At the HSE06 (partly with r2SCAN force constants) + T-matrix level, As on N's site in wurtzite AlN in P63mc (charge +2, 2 unpaired electrons) (remark: not checked against measurements; the defect's scattering is probably a little low; a weak resonance can come from the cell's size; leaves out scattering by the defect's spin or reorientation; rough, as its electronic state depends on the k-points) shows a resonant phonon-scattering frequency of 2.7 THz.

At the r2SCAN + T-matrix level, substitutional Ni on the C site in 3C-SiC (charge-neutral) (remark: not checked against measurements) shows a resonant phonon-scattering frequency of 3.3 THz.

According to r2SCAN + T-matrix, substitutional Te in C in Fd-3m (charge state +2) (remark: not checked against measurements) has a resonant phonon-scattering frequency of 6.6 THz.

At the HSE06 (partly with r2SCAN force constants) + T-matrix level, phosphorus vacancies in InP (charge state +1) (remark: not checked against measurements; the defect's scattering is probably a little low; a weak resonance can come from the cell's size; a lower structure may have been missed; this charge state may not be the stable one) shows a resonant phonon-scattering frequency of 1.1 THz.

At the r2SCAN + T-matrix level, substitutional As on the N site in zincblende BN (charge state +2) (remark: not checked against measurements; the defect's scattering is probably a little low; a weak resonance can come from the cell's size; rough, as its electronic state depends on the k-points; the force constants are rough) shows a resonant phonon-scattering frequency of 6.6 THz.